AlInSb2 (P6_3mc) / SCAN / DOS within ~0.4 eV of E_F 0.341 states/eV per atom
TaMoC2 (P-6m2), 1 + 1 superlattice / optB88-vdW / DOS within ~0.4 eV of E_F 0.518 states/eV per atom
AuPtAg4 (P-3m1), 3/3 SL / DFT (r2SCAN) / DOS within ~0.4 eV of E_F 0.297 states/eV per atom
WB4 (Immm) / DFT (LDA) / DOS within ~0.4 eV of E_F 0.098 states/eV per atom
SnCu3 (I4/mmm) / vdW-DF-C09 / DOS within ~0.4 eV of E_F 0.256 states/eV per atom
WVO4 (Pmn2_1), 2/2 SL / DFT-PBEsol / DOS within ~0.4 eV of E_F 0.460 states/eV per atom / spin polarisation near the Fermi level 33.41 % / largest local spin magnetic moment μ_spin 1.148 μ_B
Y2Ir2AlGa2 (Cm) / DFT-PBEsol / DOS within ~0.4 eV of E_F 0.512 states/eV per atom / highest phonon frequency at q = 0 for the cell used in the calculation 325.1 cm⁻¹
TiWTa2 (P4/mmm) / DFT (r2SCAN) / DOS within ~0.4 eV of E_F 1.268 states/eV per atom
MgAgAs (P4/nmm) / DFT (r2SCAN) / DOS within ~0.4 eV of E_F 0.059 states/eV per atom
orthorhombic NiGe (Pnma) / DFT-PBEsol / DOS within ~0.4 eV of E_F 0.314 states/eV per atom
CuNi3 (Imm2) / DFT-PBEsol / DOS within ~0.4 eV of E_F 1.411 states/eV per atom / spin polarisation near the Fermi level -51.60 % / largest local spin magnetic moment μ_spin 0.506 μ_B
TaHfS2Se2 (Cm) / hybrid DFT (HSE06) / DOS within ~0.4 eV of E_F 0.300 states/eV per atom
PbSnBa2O6 (P4/mmm), 2/2 SL / DFT-PBEsol / DOS within ~0.4 eV of E_F 0.335 states/eV per atom
AgCu6In (P-6m2) / DFT-PBEsol (remark: doubtful: the k-mesh, or the interpolation on it, may be too coarse) / DOS within ~0.4 eV of E_F 0.258 states/eV per atom
HfFeZn2Ag2 (Imm2), 1 + 1 superlattice / HISS / DOS within ~0.4 eV of E_F 0.277 states/eV per atom / spin polarisation near the Fermi level -47.18 % / largest local spin magnetic moment μ_spin 3.124 μ_B
PdTeSe (P3m1), 1/1 SL / optB88-vdW / DOS within ~0.4 eV of E_F 0.459 states/eV per atom / G_Hill 21.43 GPa / isotropic Young's modulus in the Voigt–Reuss–Hill (VRH) scheme 57.01 GPa / Hill-averaged Poisson ratio 0.330 / longitudinal sound speed in the polycrystalline material 3.398 km/s / transverse wave speed c_T in a polycrystalline solid 1.710 km/s